DFT results

crystal & space group & method & modulus of rigidity [GPa] & E-modulus [GPa] & lab value \\
\hline
Rb5Li8Mg6H8F17 & Cmmm & r2SCAN+rVV10 & 49 & 118 & - \\
NaSbTeO6 & Pnn2 & r2SCAN+rVV10 & 53 & 136 & - \\
Pb6ZrO8 & P21/c & r2SCAN & 16 & 40 & - \\
Li2O & I41/amd & r2SCAN & 18 & 49 & Li2O (Fm-3m): Young's modulus = 140 GPa (ceramic) \\
LiCu2Si3P3S3 & P31m & r2SCAN & 45 & 114 & - \\
barium lanthanum titanium oxide (Ba$_{3}$LaTi$_{4}$O$_{12}$) & No. 229 & r2SCAN+U & 108 & 271 & - \\
Be$_{2}$(BO$_{3}$)(OH)·H$_{2}$O & No. 1 & r2SCAN+rVV10 & 51 & 126 & - \\
lutetium scandium gold antimonide (LuSc$_{5}$Au$_{6}$Sb$_{8}$) & No. 1 & r2SCAN+rVV10 & 40 & 104 & - \\
silver copper rhodium oxide (AgCuRh$_{2}$O$_{4}$) & No. 166 & r2SCAN+U & 42 & 116 & - \\
LiPtSbS$_{2}$ & No. 29 & r2SCAN+rVV10 & 36 & 93 & - \\
tungsten rhenium carbide (W$_{3}$ReC$_{4}$) & No. 187 & r2SCAN & 309 & 742 & - \\
NaSr$_{3}$Bi$_{3}$WO$_{12}$ & No. 1 & r2SCAN & 41 & 106 & - \\
Ca3Bi2O8 & I41/a & r2SCAN & 49 & 127 & - \\
iron boride (FeB) & No. 62 & PBEsol & 145 & 377 & Young's modulus = 343.23 GPa (293 K) \\
Hf-Pd-Sn compound Hf$_{4}$Pd$_{5}$Sn$_{4}$ & No. 215 & r2SCAN & 48 & 128 & - \\
potassium nickel oxide (K$_{2}$NiO$_{2}$) & No. 205 & r2SCAN+U & 8 & 21 & - \\